First-principles data

Q: What does PET-OMat-S+D3(BJ) (machine-learned potential) give for ordered GaTe0.25Se0.25S0.5 in P3m1?
A: The bulk modulus B is 31 GPa.

Q: What does SevenNet-l3i5 (machine-learned potential) give for MoCrN2 in Cc?
A: The bulk modulus B is 312 GPa.